DFT results

Calculations on F on C's site next to a vacancy of C in 4H-SiC [P63mc] (4H polytype, charge 0, spin 1/2, on the quasi-cubic site of C and the quasi-cubic site of C, about C1 symmetry, nucleus: Si with 4 C at 1.88 to 1.92 Å, 3.11 Å from the atom with the most spin) with DD-PBE0 on HSE06 geometries yield a site spin magnetisation (Voronoi-cell integration) of 0.014 electrons.
With DD-PBE0 on HSE06 geometries, we obtain for Sb incorporated on the N sublattice (SbN) in beta-silicon nitride [P63/m] (charge +1, spin 1/2, on the N site with 3 Si at a mean 1.74 Å, about Cs symmetry, nucleus: Si with 4 N at 1.70 to 1.84 Å, 4.99 Å from the atom with the most spin) (remark: this charge is never the stable one) a site spin magnetisation (Voronoi-cell integration) of 0.005 electrons.
Calculations on Ir on Si's site in diamond cubic Si [Fd-3m] (charge 0, spin 1/2, about C3v symmetry, nucleus: Si with 4 Si at 2.35 to 2.36 Å, 5.86 Å from the atom with the most spin, mean of 3 alike) with r2SCAN on HSE06 geometries yield a site spin magnetisation (Voronoi-cell integration) of 0.025 electrons.
Calculations on Fe incorporated on the Hf sublattice (FeHf) in monoclinic hafnia (charge -1, spin 5/2, about C1 symmetry, nucleus: Hf with 7 O at 2.02 to 2.26 Å, 3.81 Å from the atom with the most spin) with r2SCAN on HSE06 geometries yield a site spin magnetisation (Voronoi-cell integration) of 0.010 electrons.
With DD-PBE0 on HSE06 geometries, we obtain for a C interstitial defect (C_i) in low quartz (silicon dioxide) (charge -1, spin 1/2, about C1 symmetry, nucleus: Si with 3 O at 1.62 to 1.63 Å and 1 C at 1.81 Å, 1.81 Å from the atom with the most spin, mean of 2 alike) a site spin magnetisation (Voronoi-cell integration) of 0.033 electrons.